Calculated properties

Q: What does DFT-r2SCAN give for Mn2Fe5Al(01-15) in R-3m?
A: The surface energy γ is 2.09 J/m^2.

Q: What does r²SCANh give for chalcopyrite MgSnP2?
A: The net magnetic moment μ is 0.00 Bohr magnetons per atom.